Calculated properties

| Compound | Symmetry | Case | Functional | Remark | Isotropic ²⁹Si hyperfine coupling a [MHz] | Axial ²⁹Si hyperfine coupling b (A∥ = a + 2b) [MHz] |
|---|---|---|---|---|---|---|
| diamond cubic Si | Fd-3m | defect pair of an Al substitutional and interstitial Fe, charge +1, spin 2, about Cs symmetry, nucleus: Si with 4 Si at 2.34 to 2.41 Å and 1 Fe at 2.47 Å, 2.47 Å from the atom with the most spin, mean of 2 alike | r2SCAN on HSE06 geometries | the isotropic part lacks core polarization | 0.21 | 1.15 |